lithium rhodium hydride (Li4RhH4) (I4/m, no. 87) / r2SCAN / shear modulus: 29 GPa / Young's modulus: 71 GPa
intermetallic Hf8Ti3Ta5Al12 (Cmm2, no. 35) / r2SCAN / shear modulus: 105 GPa / Young's modulus: 253 GPa
ZnGa2SiAs4 (I-4) / r2SCAN / shear modulus: 48 GPa / Young's modulus: 118 GPa
MgAl2SiAs4 (Pmc21) / r2SCAN / shear modulus: 38 GPa / Young's modulus: 97 GPa